DFT results

[LAK with a full core hole on r²SCAN geometries] amorphous InGaZnO4 (cooled at 3 K/ps), O atom (neighbours Ga at 1.83 Å (which has 4 O), Zn at 1.89 Å (4 O), Ga at 2.00 Å (4 O), In at 2.65 Å (6 O); 2.06 Å from the defect) at an O vacancy (charge +2; the missing O was bonded to 2 Ga and 1 Zn; nearest metals Ga at 1.9 Å, Zn at 1.9 Å, Ga at 2.0 Å, Zn at 3.2 Å and Zn at 3.3 Å) (remark: such values missed their lab check; a learned potential made the glass): O K-edge absorption onset shift relative to the same atom without the defect = 0.49 eV, change in oxygen K-edge X-ray absorption centroid energy from that of the same atom without the defect = 0.10 eV